{"compound": "SrGa4O7", "space_group": "C2/c", "system": "interstitial Ni", "method": "r²SCAN", "binding energy of a single interstitial Ni atom [eV]": -2.50, "volume change on inserting one Ni atom [Å3]": 3.3, "Ni-induced change in net cell magnetic moment (one atom added) [μ_B]": 0.00}
{"compound": "Fe3Al2Si3", "space_group": "P-1", "system": "interstitial Ni", "method": "r²SCAN", "binding energy of a single interstitial Ni atom [eV]": -0.74, "volume change on inserting one Ni atom [Å3]": 8.7, "Ni-induced change in net cell magnetic moment (one atom added) [μ_B]": 0.00}
{"compound": "yttrium carbodiimide (Y2(CN2)3)", "space_group": "C2/m", "system": "nickel interstitial", "method": "r²SCAN", "binding energy of a single interstitial Ni atom [eV]": -2.10, "volume change on inserting one Ni atom [Å3]": 5.6, "Ni-induced change in net cell magnetic moment (one atom added) [μ_B]": 0.00}
{"compound": "YAl3N4", "space_group": "Cm", "system": "nickel interstitial", "method": "LDA", "binding energy of a single interstitial Ni atom [eV]": -1.72, "volume change on inserting one Ni atom [Å3]": 18.1, "Ni-induced change in net cell magnetic moment (one atom added) [μ_B]": 0.00}
{"compound": "HgCd4Te5", "space_group": "R3m", "system": "nickel interstitial", "method": "r2SCAN+rVV10", "binding energy of a single interstitial Ni atom [eV]": -1.35, "volume change on inserting one Ni atom [Å3]": -2.6, "Ni-induced change in net cell magnetic moment (one atom added) [μ_B]": 0.00}
{"compound": "Pd6B", "space_group": "C2/c", "system": "nickel interstitial", "method": "r²SCAN", "binding energy of a single interstitial Ni atom [eV]": -2.30, "volume change on inserting one Ni atom [Å3]": 19.0, "Ni-induced change in net cell magnetic moment (one atom added) [μ_B]": 2}
{"compound": "Mg2Sn2As3P", "space_group": "C2", "system": "nickel interstitial", "method": "r2SCAN+rVV10", "binding energy of a single interstitial Ni atom [eV]": -1.03, "volume change on inserting one Ni atom [Å3]": 4.6, "Ni-induced change in net cell magnetic moment (one atom added) [μ_B]": 0.00}
{"compound": "ZnBeGe2N4", "space_group": "I-4", "system": "nickel interstitial", "method": "r²SCAN", "remark": "with the framework broken", "binding energy of a single interstitial Ni atom [eV]": -4.31}
{"compound": "Cd3Se2S", "space_group": "Cc", "system": "nickel interstitial", "method": "r2SCAN+rVV10", "binding energy of a single interstitial Ni atom [eV]": -1.86, "volume change on inserting one Ni atom [Å3]": 12.4, "Ni-induced change in net cell magnetic moment (one atom added) [μ_B]": 0.00}
{"compound": "Ti3GaC", "space_group": "Cmcm", "system": "nickel interstitial", "method": "r²SCAN", "binding energy of a single interstitial Ni atom [eV]": -1.97, "volume change on inserting one Ni atom [Å3]": 15.5, "Ni-induced change in net cell magnetic moment (one atom added) [μ_B]": 0.00}
{"compound": "Nb3Al2C", "space_group": "P4132", "system": "nickel interstitial", "method": "r²SCAN", "binding energy of a single interstitial Ni atom [eV]": -2.43, "volume change on inserting one Ni atom [Å3]": 13.2, "Ni-induced change in net cell magnetic moment (one atom added) [μ_B]": 0.00}
{"compound": "Nb3Ge2", "space_group": "P4/mbm", "system": "nickel interstitial", "method": "PBEsol", "binding energy of a single interstitial Ni atom [eV]": -0.88, "volume change on inserting one Ni atom [Å3]": 10.0, "Ni-induced change in net cell magnetic moment (one atom added) [μ_B]": 0.00}
{"compound": "pentaniobium trisilicide (Nb5Si3)", "space_group": "P63/mcm", "system": "nickel interstitial", "method": "r²SCAN", "binding energy of a single interstitial Ni atom [eV]": 0.01, "volume change on inserting one Ni atom [Å3]": 10.2, "Ni-induced change in net cell magnetic moment (one atom added) [μ_B]": 0.00}
{"compound": "Fe5GeB2", "space_group": "I4/mcm", "system": "nickel interstitial", "method": "r²SCAN", "binding energy of a single interstitial Ni atom [eV]": -1.92, "volume change on inserting one Ni atom [Å3]": 13.5, "Ni-induced change in net cell magnetic moment (one atom added) [μ_B]": 0.06}
{"compound": "MgCd3Te4", "space_group": "P-43m", "system": "nickel interstitial", "method": "r2SCAN+rVV10", "binding energy of a single interstitial Ni atom [eV]": -1.93, "volume change on inserting one Ni atom [Å3]": 3.0, "Ni-induced change in net cell magnetic moment (one atom added) [μ_B]": 0.00}
{"compound": "V5Al2C3", "space_group": "R-3m", "system": "interstitial Ni", "method": "r²SCAN", "binding energy of a single interstitial Ni atom [eV]": -1.45, "volume change on inserting one Ni atom [Å3]": 10.9, "Ni-induced change in net cell magnetic moment (one atom added) [μ_B]": 0.00}